Simulation summary

I (space group Cmcm) by r2SCAN+D3(BJ) => a 7.224 Å, cell parameter along the b axis 5.064 Å, lattice constant c 9.369 Å